Calculated properties

With PBEsol, we obtain for wurtzite BeO with Mg on 8.33% of the cation sites (stress-free, one quasi-random Be44Mg4O48 cell) (remark: not checked against measurements) an electromechanical coupling kt² of 2.0 %. Calculations on Lu-doped wurtzite AlN with Lu on 16.7% of cation sites ((0001) film, -3% epitaxial strain, one Al₄₀Lu₈N₄₈ SQS supercell) with r2SCAN (remark: the same calculation in r2SCAN+rVV10 missed its lab check) yield an electromechanical coupling kt² of 3.6 %. With r2SCAN+rVV10, we obtain for As-doped wurtzite AlN (4.17% anion substitution) (relaxed lattice, Al₄₈N₄₆As₂ simulation cell) (remark: this method missed its lab check) an electromechanical coupling kt² of 5.8 %. Calculations on Er-doped wurtzite GaN with Er on 33.3% of cation sites (relaxed lattice parameters and positions (zero stress), one Ga₃₂Er₁₆N₄₈ SQS, no configurational averaging) with HSE06 (remark: not checked against measurements) yield an electromechanical coupling kt² of 10.3 %.